Calculated properties

## half-Heusler AsIrTi
r²SCAN with spin-orbit coupling results
r2SCAN spin splitting at the conduction band minimum: 0.000 meV
VB-edge spin splitting Δ$_{v}$ from r2SCAN: 1 meV
r2SCAN valence-band split-off energy: 0.569 eV
CBM Rashba splitting parameter calculated with r²SCAN: 0.01 eV Å
valence-band-edge valley splitting calculated with r²SCAN: 0.000 meV

## AgCuLu$_{2}$Te$_{4}$ in No. 8
r²SCAN with spin-orbit coupling results
r2SCAN spin splitting at the conduction band minimum: 2 meV
CBM Rashba splitting parameter calculated with r²SCAN: 0.09 eV Å
proportion of conduction band edge spin polarization along one axis, r2SCAN meta-GGA: 66 %
r²SCAN-calculated overall uniaxial share of spin polarisation at the conduction band edge: 61 %
valence-band-edge valley splitting calculated with r²SCAN: 0.000 meV